{"formula": "SiH2N(CH3)2 on the Si-terminated (111) surface of NiSi2", "xc": "RPBE//rev-vdW-DF2", "remark": "the same calculation in rev-vdW-DF2 missed its lab check", "reaction energy of formation from gaseous CH4, NH3, SiH4 and H2 [eV]": 2.04}
{"formula": "gaseous RuMeF3", "case": "name: trifluoro(methyl)ruthenium", "xc": "PBE0-D3(BJ)//ωB97X-D3(BJ)", "remark": "not checked against measurements; a ground state's spin is unsure; lacks the spin-orbit correction", "adiabatic ionisation energy to the rearranged cation [eV]": 9.93}
{"formula": "zinc blende boron arsenide", "case": "carbon at the boron position (C(B)), neutral, 1 unpaired electron, 1e20 defects/cm³", "xc": "HSE06 (partly with r²SCAN force constants) + T-matrix and Boltzmann transport", "remark": "the same calculation in r2SCAN missed its lab check; leaves out scattering by the defect's spin or reorientation; rough, as its electronic state depends on the k-points; the force constants are rough", "mean rate of pure mass-difference scattering of phonons by defects at 1.5 THz [ns⁻¹]": 5.5e-05, "mean rate of pure mass-difference scattering of phonons by defects at 2 THz [ns⁻¹]": 0.00018, "mean rate of pure mass-difference scattering of phonons by defects at 3 THz [ns⁻¹]": 0.0010, "mean rate of pure mass-difference scattering of phonons by defects at 4 THz [ns⁻¹]": 0.0047, "mean rate of pure mass-difference scattering of phonons by defects at 6 THz [ns⁻¹]": 0.016, "mean rate of pure mass-difference scattering of phonons by defects at 8 THz [ns⁻¹]": 0.0037}
{"formula": "dissociation of adsorbed CCO into adsorbed C2 and O on O-precovered Mo(110) (10.7 O atoms per nm²)", "case": "1.12 nm² cell", "xc": "optB88-vdW//rev-vdW-DF2", "remark": "the same calculation in rev-vdW-DF2 missed its lab check on clean surfaces' barriers; the layer rearranges into a higher form than its reference, and a lower one may exist; the layer has a lower arrangement that the search missed; the barrier may be too high, as the path starts above the reactants' lowest state", "E_a,rev (from separately adsorbed products) [eV]": 2.14}
{"formula": "reaction [Ce(SO4)(H2O)7]⁺(aq) ⇌ [Ce(SO4)(OH)(H2O)6](aq) + H⁺(aq)", "case": "ligand, in any protonation state: sulfate", "xc": "PBE0-D3(BJ)/SMD//B3LYP-D4 with no outer waters and a literature proton hydration energy", "remark": "the same calculation in ωB97M-V/SMD missed its lab check; the method's mean absolute error on like measurements is 4.1 log units", "−log₁₀ K_a (T = 25 °C)": 11.2}
{"formula": "the second intermediate in the aqueous cleavage of the Si-N bond of Si(OH)3-N(SiH3)2 (a cluster model of silicon nitride) by water (helped by H3PO4)", "case": "3 further explicit waters, etchant at 1 mol/L, associative path; at this point: adduct", "xc": "B3LYP-D4/C-PCM", "Si–N distance to the leaving group [Å]": 2.093}
{"formula": "m-zirconium oxide", "case": "nitrogen at the oxygen position (N(O)), charge +2, spin 1/2, on the O site with 3 Zr at a mean 2.09 Å, about C1 symmetry, nucleus: Zr with 6 O at 2.06 to 2.27 Å and 1 N at 2.26 Å, 2.26 Å from the atom with the most spin", "xc": "DFT-HSE06", "remark": "the isotropic part is numerically unsure by about 3 MHz; the isotropic part lacks core polarization", "⁹¹Zr hyperfine interaction tensor eigenvalue closest to zero [MHz]": 7.90, "A(⁹¹Zr) principal value (middle in magnitude) [MHz]": 8.73, "⁹¹Zr principal hyperfine coupling constant of largest magnitude [MHz]": 10.4}
{"formula": "SiO2 film on the Si(111) substrate", "case": "model's only O atom bonded to one H and one Si in the amorphous SiO2 in a stack", "xc": "PBEsol on HSE06 geometries", "remark": "atoms' shifts narrowly missed their lab check; one small model of the interface", "initial-state O 1s core-level shift relative to the mean line inside amorphous SiO2 [eV]": 0.03}
{"formula": "reaction cyclo[CH(Si)CHCHCHCH]* → (Cp)* + Si* on Si-terminated C49-TiSi2(021) (axes a < c < b)", "xc": "rev-vdW-DF2", "remark": "not checked against measurements", "energy of reaction with all species adsorbed separately [eV]": 0.12}
{"formula": "amorphous oxide of Ga and Zn in the atomic ratio 1:2", "case": "Zn atom (bonded to 4 O; 2.82 Å from the defect) at interstitial H (charge -1; as a hydroxyl; nearest metals Zn at 2.5 Å, Zn at 2.7 Å, Zn at 2.8 Å, Ga at 2.9 Å and Ga at 3.0 Å)", "xc": "HSE06 on r²SCAN geometries", "remark": "such values missed their lab check; a learned potential made the glass; it may ionize in a larger cell; metals trap two of the electrons, and in HSE06 such forms are almost never as stable as charge +1", "C_Q(⁶⁷Zn) [MHz]": -26.8}
{"formula": "vanadium trialuminide (VAl3)", "sg": "I4/mmm", "case": "(1 0 3) surface plane, outer planes as cut: Al/Al/V/Al at depths of 0.0/0.6/1.1/1.7 Å, axes: 3.8 × 3.8 × 8.3 Å", "xc": "RPBE//rev-vdW-DF2", "remark": "not checked against measurements", "specific surface energy (at mid-range chemical potentials) [J m⁻²]": 1.80}
{"formula": "YNiAl3", "sg": "Pnma", "case": "r2SCAN structure, axes b < a < c", "xc": "r²SCAN + spin-orbit coupling", "product of bulk resistivity and electron mean free path for current along a, with constant mean free path [×10⁻¹⁶ Ω m²]": 31.7, "ρ₀λ product along b (constant mean free path approximation) [×10⁻¹⁶ Ω m²]": 9.87, "product of bulk resistivity and electron mean free path for current along c, with constant mean free path [×10⁻¹⁶ Ω m²]": 43.7, "ρ×λ figure of merit (constant mean free path, from the isotropic average of the conductivity tensor) [×10⁻¹⁶ Ω m²]": 19.3}
{"formula": "B2 MgAg", "case": "r2SCAN structure", "xc": "r²SCAN + Boltzmann transport with a constant mean free path", "remark": "this method missed its lab check", "single-band carrier concentration at 295 K from the absolute value of the mean R_H [×10²² cm⁻³]": 11.2, "Hall mobility per nanometre of carrier mean free path (T = 295 K) [cm2/V·s]": 0.603}
{"formula": "the gas-phase dissociation CNMe⁺ → NMe⁺ (rearranged) + C", "case": "parent molecule: methyl isocyanide", "xc": "ωB97M-V//ωB97X-D3(BJ)", "remark": "not checked against measurements", "0 K dissociation energy [eV]": 4.92}
{"formula": "the reaction BOC(CF3)(CHC(CF3)(O))* → hfac* + B* on Rh(111)", "case": "hfac: hexafluoroacetylacetonate", "xc": "rev-vdW-DF2", "remark": "not checked against measurements", "energy of reaction with all species adsorbed separately [eV]": 0.92}
{"formula": "ruthenium aluminide (RuAl)", "sg": "Pm-3m", "case": "silicon at the ruthenium position (Si(Ru)), rich limits set by the pure elements or spontaneous vacancies, ignoring other compounds", "xc": "DFT-r2SCAN", "remark": "not checked against measurements", "E_sol(Si), Ru-rich, μ_Si = E_bulk(Si) [eV]": 0.63, "E_sol(Si), Al-rich, μ_Si = E_bulk(Si) [eV]": -0.79}
{"formula": "O vacancy with added Cl near the amorphous HfO2/amorphous In2O3 interface", "case": "1.3 Å into the amorphous In2O3 from interface 1", "xc": "DFT-HSE06", "remark": "one site in one model; a nearby site is lower; a lower state of another sort isn't counted; a lower structure may be missing; not checked against measurements", "energy change on passivation, atoms exchanged with Cl2 molecules, Fermi level at midgap of amorphous In2O3 (negative if exothermic) [eV]": 1.25, "reaction energy for passivating the defect with HCl and liberating 1/2 H2, Fermi level at the middle of the amorphous In2O3 band gap (exothermic negative) [eV]": 2.23}
{"formula": "the bcc Mo(110) / D023 Al3Zr(114) junction", "case": "listed from the bottom up, matched at 16:2 surface cells, strained by up to 1.9%, each crystal's close-packed rows turned from the last one's by 15°", "xc": "DFT-r2SCAN", "remark": "an idealized interface", "interface plane spacing, Mo (lower) / Al3Zr (upper) [Å]": 2.22, "nearest-neighbor Mo-Al separation between the lower Mo and the upper Al3Zr [Å]": 2.55, "nearest-neighbor Mo-Zr separation between the lower Mo and the upper Al3Zr [Å]": 2.84}
{"formula": "the gas-phase dissociative ionization e⁻ + POI2 → POI + I⁺ + 2 e⁻", "xc": "CCSD(T)//ωB97X-D3(BJ)", "remark": "not checked against measurements", "0 K thermochemical threshold energy [eV]": 10.75}
{"formula": "amorphous mixed oxide of indium, gallium and zinc in the atomic proportions 10:1:1", "case": "O atom (bonded to 4 In; 3.58 Å from the defect) at interstitial H (charge +1; as a hydroxyl; nearest metals In at 2.6 Å, In at 2.7 Å, In at 2.7 Å, Ga at 2.9 Å and In at 3.0 Å)", "xc": "DFT-r2SCAN", "remark": "not checked against measurements; a learned potential made the glass; without the cell's charged background, about 0.2 eV higher per unit of positive charge; with the core hole its sign may differ", "initial-state O 1s core-level binding energy shift relative to the O average in the defect-free film [eV]": -0.12, "initial-state ΔBE(O 1s) vs. the same atom without the defect [eV]": 0.21}
{"formula": "NiCuSb2", "sg": "P-3m1", "case": "(10-10) top surface, current in that plane and perpendicular to [-12-10], single crystal with fully diffuse surfaces", "xc": "r²SCAN + a Boltzmann size-effect model", "remark": "not checked against measurements; its bulk resistivity comes from a calculation that missed its lab check", "resistivity at 295 K for a film thickness of 5 nm [μΩ cm]": 29.6, "resistivity at 295 K for a film thickness of 10 nm [μΩ cm]": 22.1, "resistivity at 295 K for a film thickness of 20 nm [μΩ cm]": 17.8}
{"formula": "Br/Al(111) with 1.2 Br atoms nm⁻² adsorbed on the originally clean surface", "case": "reaction 1/2 Br2(g) → Br(surface), 0.83 nm² cell", "xc": "RPBE//r²SCAN+rVV10", "remark": "r2SCAN+rVV10 missed its lab check", "ΔE_r averaged over coverage from 0 to this value [eV]": -1.51}
{"formula": "H interstitial in amorphous Ga-Zn-O (Ga:Zn = 2:1)", "case": "mean over 13 sites with 1 Ga + 1 Zn around the site, Fermi level at the conduction band minimum, against ½H2", "xc": "DFT-HSE06", "remark": "a learned potential made the glass; not checked against measurements", "formation energy in charge state -1 (hydride configurations only for charge -1) [eV]": 0.59}
{"formula": "amorphous mixed oxide of indium, gallium and zinc in the atomic proportions 1:3:6", "case": "O atom (neighbours Ga at 1.87 Å (which has 4 O), Zn at 1.98 Å (4 O), Ga at 2.21 Å (4 O), Zn at 2.21 Å (4 O), Zn at 2.49 Å (5 O); 2.88 Å from the defect) at an O vacancy (charge +1; the missing O was bonded to 1 Ga and 2 Zn; nearest metals Zn at 1.8 Å, Ga at 1.8 Å, Ga at 2.8 Å, Zn at 2.9 Å and Zn at 3.4 Å)", "xc": "HSE06 on r²SCAN geometries", "remark": "a learned potential made the glass; it may ionize in a larger cell; this form is never the stable one in HSE06", "s-orbital spin population in the atom's PAW sphere [electrons]": 0.008, "l = 1 projected spin population in the atom's PAW augmentation sphere [electrons]": 0.030}